Calculated properties

ordered Mo₀.₅W₀.₅O₃ (space group No. 123); RPBE (remark: doubtful: it includes the strain energy of another functional's geometry); energy of mixing from WO3 and MoO3 in the Pm-3m structure 1.394 meV/atom
ordered SrHf₀.₅Ti₀.₅O₃ (space group No. 87), (100)-oriented surface, 11.3-Å-thick slab; PBE; mean distance to the nearest neighbour 2.053 Å; distance between the film's outermost nuclei 10.49 Å; shortest distance between two atoms 1.770 Å
pyrochlore lanthanum dititanate; HSEsol; calculated band gap 4.37 eV [lab value: La2Ti2O7 (P21): optical gap 4.0 eV]
HfSSe (space group No. 156), freestanding sheet, 4-layer; PBE+D3(BJ); mean distance to the nearest neighbour 2.580 Å; height between the outermost atoms 20.82 Å; mean spacing of the layers 5.928 Å
ordered PbHf₀.₇₅Zr₀.₂₅O₃ (space group No. 107); PBE; hole mass (harmonic mean over directions) 0.538 m_e
scheelite-type NaO₄I (space group No. 88), (001)-oriented surface, 14.7-Å-thick slab; PBE0@PBE; electron affinity 4.94 eV
C54 titanium disilicide, Al replacing Si, biaxial ε∥ = +1% on (001), doping level 1/24; MACE-MPA-0 (machine-learned potential); substitution energy 0.43 eV
TiZrCN (space group No. 160), B replacing N (next to 6 Ti), 12.5% B substitution; rev-vdW-DF2; density of states within about 0.4 eV of the Fermi level 0.290 states/eV per atom